Computed values

With GGA-PBEsol, we obtain for Ti$_{2}$PdPt (Pmm2, No. 25) a calculated band gap of 0.0 eV. With HSE06@PBE, we obtain for SnWO5 (I4mm) a calculated band gap of 4.0 eV.